First-principles data

crystal & case & functional & remark & result \\
\hline
amorphous oxide with a metal composition of In:Ga:Zn = 1:3:2 & O atom (bonded to 1 Ga and 2 Zn; 3.39 Å from the defect) at an O vacancy (charge 0; the missing O was bonded to 3 Ga; nearest metals Ga at 1.6 Å, Ga at 2.5 Å, Zn at 2.6 Å, Ga at 2.6 Å and Ga at 3.3 Å) & HSE06 on r²SCAN geometries & such values missed their lab check; a learned potential made the glass & NQCC C_Q for ¹⁷O 5.64 MHz \\
reaction Mo((CH3)3CN)2(N(CH3)2)2* → Mo((CH3)3CN)2(N(CH3)2)* + N(CH3)2* on Si-terminated tetragonal MoSi2(112) precovered with 3.6 I per nm² & cell cross-section 1.65 nm^2 & optB88-vdW//rev-vdW-DF2 & the same calculation in rev-vdW-DF2 missed its lab check on clean surfaces' barriers; the clean surface was searched harder than the layer; no saddle was found on the path; it binds differently on the clean surface & coverage-induced shift of the proposed path's energy maximum (vs. clean surface, gas-phase reference) 1.01 eV \\